Calculated properties

Compound, Symmetry, Functional, Result
SnHf4PN2, P-6m2, r2SCAN, "electrons per atom (filled shells, Hf 5d) 2.8; band centre from the Fermi level (filled shells, Hf 5d) -3.68 eV; electrons per atom (filled shells, Sn 5s) 1.4; band centre from the Fermi level (filled shells, Sn 5s) -8.23 eV; electrons per atom (filled shells, Sn 5p) 2.8; band centre from the Fermi level (filled shells, Sn 5p) -3.75 eV"
Pt2Pd6Mo, C2/m, r2SCAN, "electrons per atom (filled shells, Mo 4d) 4.9; band centre from the Fermi level (filled shells, Mo 4d) -3.41 eV; electrons per atom (filled shells, Pd 4d) 9.2; band centre from the Fermi level (filled shells, Pd 4d) -2.93 eV; electrons per atom (filled shells, Pt 5d) 8.9; band centre from the Fermi level (filled shells, Pt 5d) -3.44 eV"
GaAu3Ba2Ge4, P-4m2, r2SCAN, "electrons per atom (filled shells, Ga 4p) 2.1; band centre from the Fermi level (filled shells, Ga 4p) -4.15 eV; electrons per atom (filled shells, Ge 4s) 1.6; band centre from the Fermi level (filled shells, Ge 4s) -8.31 eV; electrons per atom (filled shells, Ge 4p) 3.1; band centre from the Fermi level (filled shells, Ge 4p) -3.02 eV"
Sr8Cr3RuO16, I422, r2SCAN+U, "electrons per atom (filled shells, Cr 3d) 4.0; band centre from the valence band top (filled shells, Cr 3d) -3.21 eV; electrons per atom (filled shells, Ru 4d) 5.6; band centre from the valence band top (filled shells, Ru 4d) -4.63 eV; electrons per atom (filled shells, O 2p) 5.1; band centre from the valence band top (filled shells, O 2p) -2.83 eV"
Y2Br2Cl, C2/m, r2SCAN+rVV10, "electrons per atom (filled shells, Y 4d) 1.8; band centre from the valence band top (filled shells, Y 4d) -2.43 eV; electrons per atom (filled shells, Br 4p) 5.3; band centre from the valence band top (filled shells, Br 4p) -4.79 eV; electrons per atom (filled shells, Cl 3p) 5.4; band centre from the valence band top (filled shells, Cl 3p) -6.14 eV"
La2Rh3Au4, Fmmm, r2SCAN, "electrons per atom (filled shells, La 5d) 2.2; band centre from the Fermi level (filled shells, La 5d) -3.05 eV; electrons per atom (filled shells, La 4f) 0.2; band centre from the Fermi level (filled shells, La 4f) -2.32 eV; electrons per atom (filled shells, Rh 4d) 8.3; band centre from the Fermi level (filled shells, Rh 4d) -2.32 eV"
AuCuCaSi2, I-4m2, r2SCAN, "electrons per atom (filled shells, Cu 3d) 9.7; band centre from the Fermi level (filled shells, Cu 3d) -3.34 eV; electrons per atom (filled shells, Au 5d) 9.6; band centre from the Fermi level (filled shells, Au 5d) -5.77 eV; electrons per atom (filled shells, Si 3p) 3.5; band centre from the Fermi level (filled shells, Si 3p) -3.48 eV"
Pt4MgSr2Si3, P-4m2, r2SCAN, "electrons per atom (filled shells, Pt 5d) 9.2; band centre from the Fermi level (filled shells, Pt 5d) -3.89 eV; electrons per atom (filled shells, Si 3p) 3.1; band centre from the Fermi level (filled shells, Si 3p) -3.72 eV"
VYSeS3, P-1, r2SCAN+rVV10, "electrons per atom (filled shells, Y 4d) 1.8; electrons per atom (filled shells, V 3d) 3.7; band centre from the valence band top (filled shells, V 3d) -2.57 eV; electrons per atom (filled shells, Se 4p) 4.4; band centre from the valence band top (filled shells, Se 4p) -1.61 eV; electrons per atom (filled shells, S 3p) 4.5"
RuMnZnO6, P4_2nm, r2SCAN+U, "electrons per atom (filled shells, O 2p) 4.9; band centre from the valence band top (filled shells, O 2p) -3.55 eV"
K5AsO4F2, Amm2, r2SCAN, "electrons per atom (filled shells, K 3p) 6.0; band centre from the valence band top (filled shells, K 3p) -11.62 eV; electrons per atom (filled shells, As 4s) 0.5; band centre from the valence band top (filled shells, As 4s) -7.08 eV; electrons per atom (filled shells, As 4p) 1.2; band centre from the valence band top (filled shells, As 4p) -3.60 eV"
SnU2Rb2Se6, C2/m, r2SCAN+rVV10, "electrons per atom (filled shells, Rb 4p) 6.0; band centre from the Fermi level (filled shells, Rb 4p) -11.68 eV; electrons per atom (filled shells, U 6d) 2.4; electrons per atom (filled shells, U 5f) 2.9; band centre from the Fermi level (filled shells, U 5f) -1.02 eV; electrons per atom (filled shells, Sn 5s) 1.9"
Cu2Pd5La4, P2/m, r2SCAN, "electrons per atom (filled shells, Cu 3d) 9.7; band centre from the Fermi level (filled shells, Cu 3d) -2.96 eV"
C2H3N5O2, P212121, r2SCAN+rVV10, "electrons per atom (filled shells, C 2p) 2.5; band centre from the valence band top (filled shells, C 2p) -5.71 eV; electrons per atom (filled shells, H 1s) 0.6; band centre from the valence band top (filled shells, H 1s) -7.33 eV; electrons per atom (filled shells, O 2p) 4.5; band centre from the valence band top (filled shells, O 2p) -2.77 eV"
ThCr2Si2-type Ir2YSi2, -, r2SCAN, "electrons per atom (filled shells, Y 4d) 2.1; band centre from the Fermi level (filled shells, Y 4d) -3.24 eV; electrons per atom (filled shells, Ir 5d) 8.1; band centre from the Fermi level (filled shells, Ir 5d) -3.87 eV; electrons per atom (filled shells, Si 3p) 2.9; band centre from the Fermi level (filled shells, Si 3p) -4.70 eV"
GaIrRuV, F-43m, r2SCAN, "electrons per atom (filled shells, Ga 4s) 1.1; band centre from the Fermi level (filled shells, Ga 4s) -8.18 eV; electrons per atom (filled shells, Ga 4p) 2.4; band centre from the Fermi level (filled shells, Ga 4p) -4.71 eV"